Simulation summary

| Crystal | Symmetry | System | Method | Remark | Activation energy of diffusion at a fixed vacancy concentration [eV] |
|---|---|---|---|---|---|
| cubic hafnium nitride | Fm-3m | tungsten diffusing by the vacancy mechanism, on the Hf sublattice, in a pair with one Hf vacancy | optB86b-vdW on r²SCAN geometries | the same calculation in r2SCAN missed its lab check | 4.14 |
| NiAl | Pm-3m | Ga migration by the vacancy mechanism, on Al's site, paired with a vacancy of Al | optB86b-vdW on r²SCAN geometries | the same calculation in r2SCAN missed its lab check; an upper bound | 1.71 |